crystal  symmetry  system  theory  result
corundum (Al₂O₃)  -  lead substituting for aluminum, charge 0, spin 1/2, about C3 symmetry, nucleus: O with 4 Al at 1.81 to 2.01 Å, 4.21 Å from the atom with the most spin, mean of 3 alike  DD-PBE0 on HSE06 geometries  ¹⁷O isotropic hyperfine coupling constant -5.90 MHz; anisotropic ¹⁷O hyperfine coupling constant b (A∥ = a + 2b) -1.35 MHz; ∫(ρ↑ − ρ↓) dV over the atom's Voronoi cell 0.007 electrons
baddeleyite-type HfO₂  -  complex of lanthanum substituting for hafnium and the lithium interstitial, charge +1, spin 1/2, about C1 symmetry, nucleus: O with 1 O at 2.13 Å and 4 Hf at 2.18 to 2.73 Å, with the most spin  PBEsol on HSE06 geometries  ¹⁷O isotropic hyperfine coupling constant -47.9 MHz; anisotropic ¹⁷O hyperfine coupling constant b (A∥ = a + 2b) -77.1 MHz; electric quadrupole interaction constant eQV_zz/h of O-17 -6.92 MHz; ∫(ρ↑ − ρ↓) dV over the atom's Voronoi cell 0.485 electrons
m-ZrO₂  -  complex of niobium substituting for zirconium and silicon substituting for zirconium, charge 0, spin 1/2, about C1 symmetry, nucleus: O with 1 Nb at 2.00 Å and 2 Zr at 2.11 to 2.19 Å, 2.0 Å from the atom with the most spin  PBEsol on HSE06 geometries  ¹⁷O isotropic hyperfine coupling constant 3.38 MHz; anisotropic ¹⁷O hyperfine coupling constant b (A∥ = a + 2b) -3.98 MHz; electric quadrupole interaction constant eQV_zz/h of O-17 -1.39 MHz; ∫(ρ↑ − ρ↓) dV over the atom's Voronoi cell 0.032 electrons
HfZrO4  Pc  N on O's site next to N on O's site, polar orthorhombic phase, Hf and Zr in alternate (001) planes, charge +3, spin 1/2, on the O site with 2 Hf and 1 Zr at a mean 2.11 Å and the O site with 2 Hf and 2 Zr at a mean 2.19 Å, about C1 symmetry, nucleus: O with 2 Zr at 1.97 to 2.15 Å and 1 Hf at 2.09 Å, 3.07 Å from the atom with the most spin  DD-PBE0 on HSE06 geometries  ¹⁷O isotropic hyperfine coupling constant -1.81 MHz; anisotropic ¹⁷O hyperfine coupling constant b (A∥ = a + 2b) -4.04 MHz; ∫(ρ↑ − ρ↓) dV over the atom's Voronoi cell 0.026 electrons